{"compound": "TiN/o-Hf₀.₅Zr₀.₅O₂/TiN stack in short circuit ((001)-oriented Pca2_1 film, Ti-terminated (111) electrodes)", "system": "8 cation planes thick, ordered alloy, rock-salt TiN strained to fit the film, abrupt single-domain model, polarization counted from cubic fluorite, with Zr in place of all the outermost cations at its top interface", "method": "LDA on r2SCAN+rVV10 geometries", "remark": "not checked against measurements; a band edge may be pinned at the Fermi level; electrons in the film probably pin an interface's barrier", "difference between the polarities in the two interfaces' mean electron barrier (polarized up minus down) [eV]": -0.06}